First-principles data

aqueous conversion of [Pt(C6H5N3)(OH)(H2O)2]⁺ (square planar, singlet, ligand bound by 1 ring N, protonated at ring N) to [Pt(C6H4N3)(H2O)3]⁺ (square planar, singlet, ligand bound by 1 ring N), balanced by liquid water; ligand, in any protonation state: benzotriazole | PBE0-D3(BJ)/SMD//B3LYP-D4 with no outer waters (remark: not checked against measurements) | standard Gibbs energy change (ΔG°, 25 °C) 11.2 kJ/mol
aqueous conversion of [Fe(C2H5O7P2)(OH)(H2O)3]⁻ (octahedral, sextet, ligand bound by 2 phosphoryl O, protonated at alcohol O and phosphoryl O) to [Fe(C2H6O7P2)(OH)2(H2O)2]⁻ (octahedral, sextet, ligand bound by 2 phosphoryl O, protonated at alcohol O and phosphoryl O ×2), balanced by liquid water; ligand, in any protonation state: 1-hydroxyethane-1,1-diphosphonate | LC-ωPBE-D3(BJ)/SMD//B3LYP-D4 with no outer waters (remark: not checked against measurements) | standard Gibbs energy change (ΔG°, 25 °C) 24.6 kJ/mol